Calculated properties

1. trigonal Ca₂MnF₆ (10-10) surface (P-3m1, #164): r²SCAN surface energy 0.64 J/m²
2. Co4AlGe3 (R3), (11-20) surface: r²SCAN surface energy 1.59 J/m²
3. rhombohedral Li₆CuGa₂ (21-31) surface (R-3m, #166): r²SCAN surface energy 0.74 J/m²
4. spinel CuTi2S4 (Fd-3m), (100) surface: GGA-PBEsol surface energy 0.57 J/m²
5. rhombohedral HgCd₄S₅ (11-23) surface (R3m, #160): r²SCAN+rVV10 surface energy 0.61 J/m²
6. monoclinic HfNb₆Mo₂ (20-3) surface (C2/m, #12): r²SCAN surface energy 2.48 J/m²
7. triclinic C₇H₂N₂S₂F₃ (10-1) surface (P-1, #2): r²SCAN+rVV10 surface energy 0.14 J/m²
8. orthorhombic MnFe₄ (013) surface (Fmmm, #69): r²SCAN surface energy 2.12 J/m²
9. orthorhombic FeCoSi (012) surface (Pnma, #62): r²SCAN surface energy 1.90 J/m²
10. dimorphite (As₄S₃), (111) facet: r²SCAN+D4 surface energy 0.15 J/m²
11. triclinic Sr₅Cr₃F₁₉ (211) surface (P1, #1): r²SCAN surface energy 0.64 J/m²
12. monoclinic LaV₃O₉ (111) surface (P2₁/m, #11): r²SCAN surface energy 0.44 J/m²